unsupported (110) nanosheet of 3 cation layers taken from cubic rock-salt ZnO (Fm-3m), no adsorbates; r2SCAN+rVV10 (remark: not checked against measurements; it may have no barrier to the lower form; only metastable); surface stress f along the 3.01 Å cell axis (f > 0 for tension) -1.57 N/m; surface stress in the in-plane direction orthogonal to the 3.01 Å edge of the surface cell (positive values tensile) 8.15 N/m; absolute off-diagonal component of the surface stress tensor, with one axis along the 3.01 Å cell edge 0.02 N/m